## monoclinic Cs2ErInBr6 (P2_1/c, No. 14)
HSEsol results
remark: 4f levels left out
calculated least direct gap: 3.88 eV
calculated band gap with spin-orbit coupling: 3.74 eV

## VOBr (Pmmn)
hybrid DFT (HSE06) results
calculated least direct gap: 2.95 eV

## tetragonal Sr3PbSe4 (I4/mmm, No. 139)
hybrid DFT (HSE06) results
calculated least direct gap: 2.14 eV
calculated band gap with spin-orbit coupling: 1.43 eV

## cubic ZnNi3O4 (Pm-3m, No. 221)
hybrid DFT (HSE06) results
calculated least direct gap: 3.66 eV
density: 6.85 g/cm³
energy above competing phases: 36 meV/atom

## Mg3RhO6 (Ia-3)
hybrid DFT (HSE06) results
calculated least direct gap: 1.31 eV

## tetragonal Cs2Au2Hg (I4/mmm, No. 139)
hybrid DFT (HSE06) results
calculated least direct gap: 0.99 eV
calculated band gap with spin-orbit coupling: 0.91 eV

## triclinic CdOI2 (P-1, No. 2)
r2SCAN+rVV10 results
calculated least direct gap: 2.40 eV

## monoclinic SrMo6Se5S (Pm, No. 6)
hybrid DFT (HSE06) results
calculated least direct gap: 0.15 eV

## cubic Mg3Sc2Si3O12 (Ia-3d, No. 230)
hybrid DFT (HSE06) results
calculated least direct gap: 6.48 eV

## monoclinic Zn2AuSbO6 (P2_1/c, No. 14)
r2SCAN+rVV10 results
calculated least direct gap: 0.73 eV

## pyroxmangite (manganese metasilicate)
r2SCAN+U results
calculated least direct gap: 3.35 eV

## hexagonal boron oxide (P6_1, No. 169)
r2SCANh results
calculated least direct gap: 9.38 eV
density: 3.24 g/cm³
energy above competing phases: 81 meV/atom
measured: B2O3 (amorphous): density = 1.84 g/cm³ (commercial glass, from specific gravity)

## tetragonal Pd2SiS4 (P4/nmm, No. 129)
hybrid DFT (HSE06) results
calculated least direct gap: 1.68 eV

## monoclinic Cu2GeSb2S6 (C2, No. 5)
hybrid DFT (HSE06) results
calculated least direct gap: 1.04 eV

## orthorhombic BeNiAlO4 (Pnma, No. 62)
r2SCAN+U results
calculated least direct gap: 0.13 eV

## LiLa3TiO7 (P21)
hybrid DFT (HSE06) results
calculated least direct gap: 5.03 eV
calculated band gap with spin-orbit coupling: 4.99 eV